formula & method & remark & result \\
\hline
decomposition of surface-bound CN to atomic C and N on the silicon-terminated (10-12) facet of NbSi2 & harmonic transition-state theory on rev-vdW-DF2 & this method missed its lab check on barriers; the surface itself rearranges; a much lower path may exist & log10 k_f(200 °C) in s⁻¹ -2.0; log10 k_f(300 °C) in s⁻¹ 0.6; log10 k_f(400 °C) in s⁻¹ 2.5; log10 of the backward rate constant in site⁻¹ s⁻¹ at 300 °C and unit coverages -3.6 \\
Cl atom transfer from adsorbed Al(C2H5)3Cl to the Al-terminated Al3Ti(110) surface, leaving Al(C2H5)3* & harmonic transition-state theory on optB88-vdW//rev-vdW-DF2 & the same calculation in rev-vdW-DF2 missed its lab check on barriers; only an estimate, as no saddle converged; a reactant or product has no intact minimum; further bonds break past the saddle & log10 k_f(200 °C) in s⁻¹ 8.9; log10 k_f(300 °C) in s⁻¹ 9.7; log10 k_f(400 °C) in s⁻¹ 10.2 \\